BaCeAs2 (Fd-3m); r²SCAN+rVV10; bulk modulus K 58 GPa
ScHf3S6 (C2/m); r²SCAN+rVV10; bulk modulus K 80 GPa
cubic NiCo2Fe (Fm-3m); r²SCAN; bulk modulus K 203 GPa
trigonal VBe4S5 (P3m1); r²SCAN+rVV10; bulk modulus K 93 GPa